monoclinic PuTl<sub>2</sub>Li<sub>2</sub>S<sub>4</sub> (C2/m)
functional: r²SCAN
electrons per atom (filled shells, S 3p): 4.7
band centre from the valence band top (filled shells, S 3p): -2.02 eV

monoclinic Cr<sub>2</sub>Y<sub>2</sub>O<sub>7</sub> (C2/m)
functional: r2SCAN+U
electrons per atom (filled shells, Y 4d): 1.1
band centre from the valence band top (filled shells, Y 4d): -3.93 eV
electrons per atom (filled shells, Cr 3d): 3.9
band centre from the valence band top (filled shells, Cr 3d): -3.50 eV
electrons per atom (filled shells, O 2p): 4.9
band centre from the valence band top (filled shells, O 2p): -3.43 eV